Within GGA-PBEsol, NbRu2Co3 (P3m1) is found to have a density of states within about 0.2 eV of the Fermi energy of 1.159 states/eV per atom, an electron spin polarization in an energy window around EF of -7.11 % and a maximum local spin moment of 1.255 μ_B.